Computed values

wurtzite gallium mononitride, O-Mn pair (O<sub>N</sub>–Mn<sub>Ga</sub>), charge +1, spin 2, about Cs symmetry, nucleus: Ga with 4 N at 1.94 to 1.98 Å, 3.13 Å from the atom with the most spin, mean of 2 alike by r2SCAN on HSE06 geometries -> nuclear quadrupole coupling constant (NQCC) of gallium-69 10.3 MHz, ∫(ρ↑ − ρ↓) dV over the atom's Voronoi cell 0.003 electrons